DFT results

[r2SCAN] CaP₂S₆ in C2/c, no. 15: hole mass (along [10−1]) = 0.86 m_e, hole mass (at 23° from the normal to the ab plane) = 4.1 m_e, hole mass (along b) = 5.4 m_e
[r2SCAN+rVV10] Ge₂I₂Se in R-3m, no. 166: hole mass (in the ab plane) = 0.25 m_e, hole mass (along c) = 0.73 m_e
[r2SCAN+rVV10] HfK₂S₃ in Cmcm, no. 63: hole mass (along c) = 0.47 m_e, hole mass (along b) = 0.81 m_e, hole mass (along a) = 19 m_e
[r2SCAN+U+rVV10] I₄MnRb₂ in P2₁/m, no. 11: hole mass (along b) = 0.61 m_e, hole mass (at 6° from the normal to the bc plane) = 7.1 m_e, hole mass (at 6° from c) = 18 m_e
[r2SCAN+rVV10] MgHg2CdTe4 in I-42m: hole mass (in the ab plane) = 0.59 m_e, hole mass (along c) = 0.61 m_e
[r2SCAN+rVV10] C28H28Br2Cd2N4O10 in P-1: hole mass (at 9° from c) = 48 m_e
[r2SCAN+rVV10] As₃Ge₂Sn in C2/m, no. 12: hole mass (at 2° from a) = 0.14 m_e, hole mass (along b) = 0.51 m_e, hole mass (at 2° from the normal to the ab plane) = 1.6 m_e
[r2SCAN+rVV10] C₁₄H₉NOS in P2₁, no. 4: hole mass (along b) = 8.2 m_e, hole mass (at 3° from a) = 15 m_e